r²SCAN run on Cr2Al3 (P4132, No. 213) finished: states at the Fermi level per eV per atom of its element (Cr 3d) = 0.47, states at the Fermi level per eV per atom of its element (Al 3p) = 0.14
r²SCAN run on HfZnGa (C2/m, No. 12) finished: states at the Fermi level per eV per atom of its element (Hf 5d) = 0.68, states at the Fermi level per eV per atom of its element (Zn 3d) = 0.016, states at the Fermi level per eV per atom of its element (Ga 4s) = 0.015, states at the Fermi level per eV per atom of its element (Ga 4p) = 0.14
r²SCAN run on Y2Pd3PtGe4 (P-4m2) finished: states at the Fermi level per eV per atom of its element (Y 4d) = 0.72, states at the Fermi level per eV per atom of its element (Pd 4d) = 0.28, states at the Fermi level per eV per atom of its element (Pt 5d) = 0.55, states at the Fermi level per eV per atom of its element (Ge 4s) = 0.059, states at the Fermi level per eV per atom of its element (Ge 4p) = 0.40
r²SCAN run on Sc9ZrIn2 (P4/mmm, No. 123) finished: states at the Fermi level per eV per atom of its element (Sc 3d) = 0.75, states at the Fermi level per eV per atom of its element (Zr 4d) = 0.93, states at the Fermi level per eV per atom of its element (In 5s) = 0.011, states at the Fermi level per eV per atom of its element (In 5p) = 0.28
r²SCAN run on LaMg5Ga3 (Cmcm, No. 63) finished: states at the Fermi level per eV per atom of its element (La 5d) = 0.59, states at the Fermi level per eV per atom of its element (La 4f) = 0.13, states at the Fermi level per eV per atom of its element (Ga 4s) = 0.044, states at the Fermi level per eV per atom of its element (Ga 4p) = 0.60
r²SCAN run on Nb2MoSn (P42/mmc, No. 131) finished: states at the Fermi level per eV per atom of its element (Nb 4d) = 0.62, states at the Fermi level per eV per atom of its element (Mo 4d) = 0.37, states at the Fermi level per eV per atom of its element (Sn 5s) = 0.014, states at the Fermi level per eV per atom of its element (Sn 5p) = 0.090
r²SCAN run on Sc4IrGe8 (Pmm2, No. 25) finished: states at the Fermi level per eV per atom of its element (Sc 3d) = 0.47, states at the Fermi level per eV per atom of its element (Ir 5d) = 0.49, states at the Fermi level per eV per atom of its element (Ge 4s) = 0.029, states at the Fermi level per eV per atom of its element (Ge 4p) = 0.24
r2SCAN+rVV10 run on La4SbPTe2 (P2/m, No. 10) finished: states at the Fermi level per eV per atom of its element (La 5d) = 0.71, states at the Fermi level per eV per atom of its element (La 4f) = 0.11, states at the Fermi level per eV per atom of its element (Sb 5s) = 0.002, states at the Fermi level per eV per atom of its element (Sb 5p) = 0.087, states at the Fermi level per eV per atom of its element (P 3p) = 0.054, states at the Fermi level per eV per atom of its element (Te 5s) = 0.002